Relaxed structures from a DFT study of As on Ga's site at the P core of the 90° Shockley partial in GaP (F-43m)

They can include metastable forms and reference structures, such as a clean host or a free molecule. Learned potentials proposed many of the starting structures, and made any amorphous part.

The defect in the dipole's cell (AsGa287P288), relaxed in r2SCAN:
576
Lattice="18.8726 -18.9398 0.0166 21.1277 18.9398 -0.0294 0 0 15.4207" pbc="T T T"
P 19.645 -16.177 0.033
Ga 21.851 -15.381 0.027
P 15.073 -13.015 0.031
P 21.749 -13.02 0.018
Ga 17.306 -12.222 0.027
P 10.565 -9.876 0.039
P 17.276 -9.857 0.018
Ga 12.803 -9.056 0.016
Ga 19.507 -9.072 0.012
P 19.541 -6.707 0.006
Ga 28.341 -6.003 -0.001
Ga 8.267 -5.878 0.026
Ga 15.1 -5.9 0.007
P 34.792 -3.611 -0.004
P 8.179 -3.518 0.025
P 15.228 -3.54 -0.001
Ga 3.656 -2.755 0.03
Ga 17.496 -2.753 -0.002
P 17.836 -0.404 -0.003
P 36.648 -0.417 0.037
Ga 1.051 0.398 0.046
P 34.077 2.703 0.017
P 20.339 2.764 -0.011
P 13.819 2.888 -0.008
Ga 16.009 3.612 -0.004
Ga 36.296 3.562 0.013
P 22.686 5.924 -0.007
P 29.437 5.854 0.032
P 16.076 5.955 -0.001
Ga 18.279 6.731 -0.008
Ga 24.926 6.703 -0.002
Ga 31.688 6.663 0.026
P 18.294 9.086 -0.004
P 24.958 9.07 0
Ga 13.874 9.815 0.011
Ga 20.503 9.876 -0.006
Ga 27.194 9.863 0.015
P 13.839 12.16 0.044
P 20.46 12.238 -0.004
P 27.167 12.233 0.003
Ga 16.025 12.976 -0.011
Ga 22.677 13.023 -0.004
P 22.565 15.383 -0.004
Ga 18.09 16.162 0.003
Ga 30.557 -2.958 0.138
P 3.299 -0.401 0.089
Ga 7.599 0.389 0.06
Ga 29.422 3.463 0.069
Ga 13.392 0.59 0.234
P 31.032 -0.68 0.51
Ga 11.17 0.585 1.299
P 32.95 -0.51 1.625
P 11.774 -3.43 1.796
P 27.643 -0.475 1.848
Ga 23.411 0.404 1.844
P 10.56 2.831 1.829
P 25.045 -12.985 1.917
Ga 20.651 -12.226 1.944
P 13.911 -9.876 1.95
P 20.611 -9.866 1.937
P 27.216 -9.867 1.91
Ga 16.155 -9.072 1.948
Ga 22.825 -9.074 1.932
Ga 29.436 -9.147 1.918
P 29.418 -6.815 1.916
P 16.194 -6.698 1.947
P 22.847 -6.716 1.925
P 9.453 -6.635 1.949
Ga 18.441 -5.914 1.936
Ga 25.062 -5.947 1.917
Ga 11.712 -5.816 1.883
P 25.144 -3.585 1.908
P 18.569 -3.548 1.936
Ga 27.354 -2.836 1.91
Ga 33.646 -2.779 1.874
Ga 14.125 -2.696 1.906
Ga 20.816 -2.747 1.917
P 21.145 -0.393 1.898
Ga 16.836 0.399 1.948
Ga 37.754 0.418 1.94
P 4.078 2.762 1.936
P 17.047 2.764 1.922
P 23.701 2.758 1.9
Ga 25.982 3.518 1.904
Ga 6.248 3.608 1.898
Ga 19.259 3.562 1.92
Ga 12.722 3.672 1.898
P 19.362 5.925 1.92
P 26.059 5.894 1.918
P 12.768 6 1.92
Ga 8.372 6.735 1.873
Ga 14.982 6.723 1.926
Ga 21.582 6.72 1.92
P 14.985 9.067 1.936
P 21.614 9.085 1.922
P 28.338 9.062 1.942
Ga 17.184 9.861 1.923
Ga 23.84 9.875 1.926
P 17.141 12.219 1.916
P 23.811 12.242 1.926
Ga 19.34 13.016 1.925
Ga 26.042 13.045 1.932
P 19.225 15.379 1.922
Ga 21.424 16.172 1.922
P 21.106 18.534 1.94
P 16.329 -16.166 1.96
Ga 18.552 -15.369 1.961
P 18.432 -13.012 1.951
Ga 13.916 -12.266 1.962
Ga 9.444 -9.032 1.963
Ga 31.609 -6.05 2.007
P 4.826 -3.529 1.962
Ga 7.061 -2.685 1.991
P 14.64 -0.382 1.977
Ga 4.457 0.406 1.995
P 30.495 2.616 2.038
Ga 32.85 3.357 1.956
P 32.808 5.789 1.953
Ga 28.314 6.67 1.96
P 31.54 -3.719 2.101
P 6.742 -0.33 2.11
Ga 29.821 0.324 2.254
P 11.321 -0.35 3.526
As 34.514 0.336 3.704
Ga 26.587 0.381 3.738
Ga 26.118 -9.115 3.842
P 26.113 -6.775 3.844
P 12.814 -6.635 3.843
Ga 28.332 -6.09 3.842
P 28.32 -3.77 3.825
P 21.885 -3.555 3.845
P 34.815 -3.543 3.795
Ga 24.108 -2.768 3.834
Ga 10.759 -2.642 3.775
P 24.381 -0.41 3.814
P 13.749 2.766 3.813
P 20.351 2.765 3.842
P 7.289 2.887 3.846
Ga 15.955 3.549 3.844
Ga 22.592 3.56 3.832
Ga 9.486 3.657 3.774
P 22.698 5.927 3.841
P 9.474 5.997 3.795
Ga 11.678 6.748 3.845
Ga 18.258 6.704 3.846
Ga 24.939 6.715 3.843
P 11.67 9.085 3.845
P 18.283 9.065 3.845
P 24.978 9.09 3.849
Ga 20.494 9.862 3.849
P 20.455 12.224 3.849
Ga 16.039 13.017 3.831
P 19.657 -16.171 3.89
Ga 21.866 -15.377 3.883
P 15.081 -13.028 3.888
P 21.752 -13.02 3.872
Ga 17.316 -12.227 3.88
Ga 23.956 -12.23 3.86
P 10.563 -9.875 3.884
P 17.281 -9.864 3.872
P 23.91 -9.877 3.856
Ga 19.511 -9.075 3.865
Ga 12.795 -9.028 3.866
P 19.545 -6.713 3.859
Ga 15.08 -5.872 3.871
Ga 21.768 -5.917 3.852
Ga 8.34 -5.772 3.881
P 15.179 -3.502 3.876
P 8.361 -3.36 3.885
Ga 3.638 -2.764 3.88
Ga 17.469 -2.737 3.861
P 3.311 -0.404 3.881
P 17.829 -0.389 3.909
Ga 1.089 0.41 3.87
Ga 13.532 0.388 3.887
Ga 20.082 0.407 3.855
P 27.077 2.71 3.857
P 34.116 2.712 3.919
Ga 36.361 3.553 3.873
P 29.432 5.846 3.91
P 16.048 5.911 3.851
Ga 31.685 6.666 3.864
Ga 13.888 9.822 3.868
Ga 27.219 9.901 3.861
P 13.868 12.164 3.894
P 27.221 12.29 3.854
Ga 22.67 13.014 3.851
P 22.553 15.374 3.85
Ga 18.132 16.176 3.858
Ga 30.44 -2.925 4.041
P 36.819 -0.37 3.965
Ga 29.408 3.454 3.95
Ga 7.735 0.581 4.109
P 29.898 -0.613 4.561
Ga 9.954 0.576 5.17
P 27.831 -0.603 5.48
Ga 27.346 -2.907 5.735
Ga 33.762 -2.814 5.743
P 33.527 -0.407 5.683
P 10.528 2.823 5.684
Ga 12.73 3.578 5.747
Ga 8.38 6.735 5.738
P 16.347 -16.156 5.849
Ga 18.567 -15.36 5.827
P 18.437 -13.005 5.812
P 25.048 -12.979 5.8
Ga 13.959 -12.21 5.812
Ga 20.657 -12.222 5.802
P 20.613 -9.863 5.795
P 27.227 -9.858 5.77
P 13.93 -9.84 5.792
Ga 16.172 -9.057 5.797
Ga 22.826 -9.074 5.782
Ga 29.442 -9.111 5.79
Ga 9.442 -9.033 5.808
P 29.438 -6.77 5.79
P 16.207 -6.693 5.787
P 22.846 -6.718 5.78
P 9.451 -6.638 5.807
Ga 25.063 -5.959 5.772
Ga 31.644 -6.021 5.836
Ga 18.45 -5.912 5.785
Ga 11.707 -5.817 5.788
P 4.804 -3.555 5.8
P 18.577 -3.551 5.778
P 25.135 -3.604 5.766
P 11.761 -3.426 5.785
Ga 20.82 -2.75 5.773
Ga 7.023 -2.699 5.795
Ga 14.082 -2.675 5.825
P 21.146 -0.397 5.778
Ga 4.304 0.4 5.841
Ga 16.683 0.407 5.829
Ga 23.371 0.42 5.753
P 4.073 2.768 5.8
P 17.027 2.761 5.777
P 23.683 2.771 5.768
Ga 6.253 3.611 5.796
Ga 19.252 3.552 5.767
Ga 25.948 3.554 5.758
P 12.758 5.934 5.758
P 19.358 5.918 5.772
P 26.046 5.918 5.778
P 32.854 5.911 5.795
Ga 14.966 6.702 5.779
Ga 21.581 6.711 5.769
Ga 28.301 6.694 5.812
P 14.98 9.054 5.792
P 21.611 9.075 5.774
P 28.332 9.077 5.794
Ga 17.181 9.853 5.766
Ga 23.838 9.863 5.776
P 17.145 12.213 5.754
P 23.804 12.227 5.776
Ga 19.348 13.009 5.778
Ga 26.032 13.027 5.777
P 19.241 15.373 5.781
Ga 21.444 16.175 5.787
P 21.22 18.545 5.81
P 31.621 -3.669 5.898
P 6.489 -0.384 5.867
P 14.389 -0.323 5.943
Ga 37.888 0.447 5.868
P 30.696 2.713 5.9
Ga 32.933 3.548 5.857
Ga 31.314 0.428 6.128
P 9.799 -0.374 7.378
Ga 26.841 0.39 7.542
Ga 10.404 -2.667 7.625
P 24.538 -0.404 7.61
Ga 34.584 0.404 7.621
Ga 9.501 3.627 7.628
Ga 21.866 -15.372 7.745
P 15.083 -12.997 7.747
P 21.76 -13.01 7.73
Ga 17.319 -12.211 7.741
Ga 23.956 -12.187 7.716
P 10.561 -9.858 7.741
P 17.281 -9.848 7.73
P 23.927 -9.837 7.711
Ga 19.513 -9.065 7.723
Ga 26.143 -9.071 7.696
Ga 12.804 -9.048 7.723
P 12.842 -6.671 7.697
P 19.545 -6.702 7.717
P 26.161 -6.716 7.7
Ga 28.378 -5.962 7.71
Ga 8.266 -5.877 7.735
Ga 15.1 -5.898 7.717
Ga 21.772 -5.912 7.708
P 28.443 -3.594 7.695
P 34.836 -3.625 7.68
P 8.178 -3.517 7.735
P 15.226 -3.538 7.709
P 21.893 -3.546 7.701
Ga 3.666 -2.758 7.746
Ga 17.493 -2.752 7.708
Ga 24.122 -2.753 7.685
P 17.833 -0.403 7.708
P 36.775 -0.413 7.732
Ga 20.06 0.41 7.688
P 27.113 2.735 7.658
P 7.34 2.775 7.704
P 20.338 2.766 7.699
P 13.819 2.888 7.701
Ga 16.009 3.612 7.704
Ga 22.578 3.567 7.693
Ga 36.331 3.587 7.742
P 22.685 5.928 7.702
P 29.435 5.864 7.738
P 9.469 5.969 7.659
P 16.077 5.956 7.706
Ga 11.679 6.713 7.682
Ga 18.279 6.734 7.699
Ga 24.925 6.707 7.708
Ga 31.68 6.69 7.724
P 11.672 9.053 7.688
P 18.293 9.09 7.699
P 24.957 9.073 7.71
Ga 13.879 9.821 7.719
Ga 20.506 9.872 7.704
Ga 27.194 9.865 7.722
P 20.465 12.232 7.707
P 27.166 12.234 7.712
Ga 16.048 12.96 7.687
Ga 22.683 13.019 7.709
P 22.574 15.379 7.714
Ga 18.134 16.154 7.712
P 19.664 -16.171 7.758
P 3.342 -0.4 7.817
Ga 1.116 0.408 7.795
Ga 7.598 0.39 7.772
P 34.103 2.732 7.754
Ga 29.419 3.475 7.782
P 13.852 12.171 7.752
Ga 30.664 -2.885 7.884
Ga 13.392 0.589 7.943
P 31.285 -0.589 8.375
Ga 11.169 0.584 9.008
P 33.327 -0.592 9.343
P 11.774 -3.428 9.506
P 27.69 -0.463 9.527
P 10.56 2.83 9.538
P 25.048 -12.982 9.629
P 20.616 -9.861 9.647
P 27.221 -9.862 9.62
Ga 22.83 -9.069 9.641
Ga 29.442 -9.143 9.627
P 29.43 -6.808 9.626
P 22.855 -6.71 9.633
Ga 18.441 -5.91 9.646
Ga 25.072 -5.938 9.623
Ga 11.711 -5.813 9.593
P 25.162 -3.575 9.611
P 18.568 -3.545 9.645
Ga 33.748 -2.914 9.624
Ga 27.376 -2.826 9.612
Ga 14.124 -2.695 9.617
Ga 20.813 -2.744 9.625
P 21.143 -0.391 9.607
Ga 23.406 0.409 9.551
P 17.046 2.765 9.632
P 23.699 2.762 9.609
Ga 25.979 3.524 9.614
Ga 6.253 3.61 9.612
Ga 19.258 3.565 9.63
Ga 12.722 3.67 9.607
P 32.797 5.843 9.645
P 19.361 5.928 9.629
P 26.057 5.898 9.628
P 12.768 5.998 9.629
Ga 8.375 6.738 9.584
Ga 14.983 6.72 9.633
Ga 21.581 6.721 9.632
P 14.986 9.063 9.643
P 21.613 9.085 9.635
Ga 17.186 9.855 9.631
Ga 23.841 9.874 9.639
P 17.145 12.211 9.629
P 23.812 12.24 9.641
Ga 19.345 13.006 9.636
Ga 26.043 13.043 9.645
P 19.234 15.365 9.64
Ga 21.429 16.17 9.64
P 16.336 -16.165 9.686
Ga 18.555 -15.364 9.68
P 18.436 -13.008 9.665
Ga 13.917 -12.245 9.673
Ga 20.655 -12.222 9.656
P 13.911 -9.861 9.658
Ga 16.157 -9.064 9.659
Ga 9.442 -9.026 9.673
P 16.195 -6.693 9.657
P 9.452 -6.631 9.659
Ga 31.625 -6.055 9.723
P 4.828 -3.532 9.68
Ga 7.063 -2.687 9.706
P 14.639 -0.381 9.688
Ga 4.471 0.407 9.728
Ga 16.834 0.4 9.659
Ga 37.772 0.417 9.679
P 4.084 2.763 9.654
Ga 32.839 3.441 9.668
Ga 28.312 6.677 9.67
P 28.337 9.067 9.651
P 21.121 18.533 9.656
P 31.584 -3.715 9.835
P 6.751 -0.331 9.83
P 30.492 2.655 9.755
Ga 29.846 0.362 9.998
P 11.319 -0.349 11.237
Ga 26.597 0.38 11.422
P 28.318 -3.781 11.525
P 21.884 -3.555 11.548
Ga 24.106 -2.767 11.533
Ga 10.76 -2.642 11.487
P 24.389 -0.409 11.511
P 36.593 -0.412 11.527
Ga 34.301 0.39 11.451
P 13.749 2.766 11.523
Ga 22.592 3.561 11.544
Ga 9.487 3.653 11.485
P 9.472 5.992 11.505
P 19.655 -16.176 11.606
Ga 21.862 -15.379 11.598
P 15.072 -13.021 11.594
P 21.749 -13.023 11.583
Ga 17.307 -12.227 11.589
Ga 23.953 -12.232 11.571
P 10.561 -9.866 11.595
P 17.279 -9.863 11.581
P 23.907 -9.88 11.566
Ga 19.509 -9.075 11.574
Ga 26.115 -9.119 11.552
Ga 12.794 -9.022 11.579
P 26.11 -6.779 11.551
P 19.544 -6.712 11.567
P 12.814 -6.631 11.554
Ga 28.329 -6.101 11.551
Ga 15.081 -5.87 11.582
Ga 21.768 -5.917 11.558
Ga 8.341 -5.775 11.595
P 34.825 -3.612 11.577
P 15.179 -3.501 11.587
P 8.362 -3.362 11.599
Ga 3.633 -2.764 11.597
Ga 17.469 -2.735 11.572
P 3.297 -0.406 11.602
P 17.829 -0.387 11.619
Ga 1.065 0.401 11.601
Ga 13.531 0.387 11.598
Ga 20.082 0.409 11.565
P 27.075 2.712 11.564
P 34.053 2.739 11.569
P 20.351 2.767 11.553
P 7.291 2.885 11.559
Ga 15.955 3.548 11.555
Ga 36.302 3.556 11.568
P 16.048 5.91 11.561
P 22.698 5.928 11.553
P 29.427 5.86 11.622
Ga 11.676 6.741 11.554
Ga 18.257 6.704 11.557
Ga 24.94 6.714 11.556
Ga 31.679 6.679 11.58
P 11.665 9.075 11.555
P 18.281 9.064 11.559
P 24.979 9.089 11.561
Ga 13.885 9.8 11.577
Ga 20.493 9.861 11.563
Ga 27.22 9.9 11.574
P 13.865 12.135 11.608
P 20.452 12.223 11.566
P 27.222 12.288 11.567
Ga 16.04 12.97 11.564
Ga 22.667 13.013 11.565
P 22.549 15.373 11.57
Ga 18.113 16.17 11.558
Ga 29.399 3.472 11.673
Ga 30.436 -2.938 11.76
Ga 7.739 0.579 11.827
P 29.857 -0.629 12.236
Ga 9.957 0.576 12.886
P 27.805 -0.621 13.174
Ga 27.321 -2.927 13.429
P 33.388 -0.46 13.4
P 10.53 2.822 13.396
Ga 8.375 6.726 13.447
P 16.299 -16.177 13.531
Ga 18.528 -15.383 13.526
P 18.42 -13.021 13.519
P 25.042 -12.986 13.511
Ga 13.947 -12.214 13.52
Ga 20.641 -12.235 13.511
P 20.603 -9.873 13.504
P 27.217 -9.871 13.48
P 13.926 -9.842 13.503
Ga 16.168 -9.059 13.507
Ga 22.817 -9.083 13.491
Ga 29.432 -9.13 13.5
Ga 9.445 -9.039 13.527
P 29.418 -6.795 13.5
P 16.206 -6.695 13.497
P 22.836 -6.726 13.487
P 9.453 -6.642 13.521
Ga 31.624 -6.06 13.543
Ga 25.051 -5.97 13.478
Ga 18.45 -5.913 13.495
Ga 11.708 -5.819 13.502
P 4.803 -3.556 13.512
P 18.578 -3.552 13.487
P 25.113 -3.614 13.466
P 11.762 -3.427 13.497
Ga 20.822 -2.751 13.48
Ga 33.703 -2.822 13.487
Ga 7.023 -2.7 13.508
Ga 14.083 -2.675 13.537
P 21.151 -0.398 13.485
Ga 16.684 0.407 13.541
Ga 23.379 0.417 13.458
Ga 37.685 0.397 13.497
P 4.072 2.764 13.511
P 17.027 2.761 13.488
P 23.684 2.768 13.478
Ga 25.95 3.547 13.471
Ga 32.913 3.538 13.531
Ga 6.251 3.607 13.507
Ga 12.731 3.576 13.459
Ga 19.252 3.552 13.479
P 12.757 5.932 13.468
P 19.358 5.918 13.484
P 26.048 5.914 13.491
P 32.844 5.905 13.505
Ga 14.965 6.697 13.491
Ga 21.58 6.711 13.482
Ga 28.302 6.695 13.529
P 14.978 9.046 13.505
P 21.61 9.075 13.488
P 28.333 9.077 13.509
Ga 17.18 9.844 13.487
Ga 23.838 9.862 13.489
P 17.14 12.2 13.49
P 23.803 12.226 13.489
Ga 19.335 13.016 13.491
Ga 26.031 13.025 13.489
P 19.216 15.38 13.495
Ga 21.416 16.179 13.495
P 21.09 18.541 13.492
P 31.583 -3.727 13.608
P 6.485 -0.385 13.581
Ga 4.298 0.395 13.554
P 30.675 2.702 13.601
P 14.389 -0.323 13.654
Ga 31.215 0.391 13.82
P 9.801 -0.375 15.091
Ga 10.405 -2.668 15.336
P 24.535 -0.411 15.32
Ga 26.839 0.377 15.26
Ga 9.501 3.625 15.338
Ga 23.945 -12.199 15.426
P 23.912 -9.851 15.421
Ga 26.126 -9.093 15.407
P 12.842 -6.677 15.409
P 26.131 -6.744 15.41
Ga 21.768 -5.917 15.418
P 28.36 -3.652 15.399
P 21.889 -3.551 15.411
Ga 24.118 -2.76 15.395
Ga 34.395 0.335 15.373
Ga 20.066 0.408 15.397
P 27.115 2.724 15.371
P 7.34 2.773 15.413
Ga 22.579 3.563 15.405
P 9.466 5.966 15.37
Ga 11.677 6.709 15.394
P 11.667 9.047 15.399
